Q: What does kinetic Monte Carlo on r²SCAN (VASP) give for oxygen on a monolayer of Pt on Ru(0001), after 3 L of O2 at 400 K?
A: The θO is 0.00 ML.

Q: What does kinetic Monte Carlo on the mean of r²SCAN and BEEF-vdW give for the oxygen adlayer formed by exposing Nb(110) to 30 langmuirs of O2 at 400 K (remark: a bulk oxide is more stable)?
A: The θO is 0.86 ML.

Task: estimate the kinetic Monte Carlo on r²SCAN (VASP, hop ceiling: 0.1) result for the oxygen adlayer formed by exposing Co(0001) to 50 langmuirs of O2 at 300 K.
Answer: θO 0.35 ML

Q: What does kinetic Monte Carlo on the mean of r²SCAN and BEEF-vdW give for the oxygen left on a one-atom-thick ruthenium overlayer on the (0001) face of rhenium by an exposure of 30 L to O2 at 200 K (remark: a saddle wasn't confirmed)?
A: The θO is 0.73 ML.